Calculated properties

crystal  system  theory  remark  calculated first moment of the minority-spin In p-derived in-gap band, measured from the VBM [eV]  calculated minority-spin In p in-gap band minimum relative to the VBM [eV]  calculated top of the minority-spin In p level in the gap above the valence band edge [eV]  fractional occupation of the minority-spin In p level within the gap [%]  on-site In contribution to the minority-channel In p state in the forbidden gap [%]
diamond (Fd-3m) with In on 1.56% of the C sites (2.8×10²¹ cm⁻³)  periodic array of neutral dopants, at the undoped r2SCAN lattice, no spin-orbit coupling  HSE06 on r2SCAN geometries  not checked against measurements; the valence band edge is ill-defined  1.21  1.09  1.31  67  27